[DFT-PBEsol] Ru2CoCu (P-6m2), neutral Ru-on-Cu antisite, 36-atom cell (remark: doubtful): net spin magnetization integrated over the cell = 8.349 Bohr magnetons
[DFT-PBEsol] AgCa₂Se₄Y (P2/m), P(Se) center (next to 2 Ag, 3 Ca and 1 Y), 1-in-16 replacement (remark: doubtful: the moment doesn't fit the electron count, so bands are partly filled on this k-mesh): net spin magnetization integrated over the cell = 0.529 Bohr magnetons, largest atomic spin magnetic moment = 0.104 Bohr magnetons